We ran DFT-PBEsol on GaAl2B2N5 (R3m) (at the lattice parameters of InAl2B2N5) and found that its calculated band-gap energy is 2.50 eV.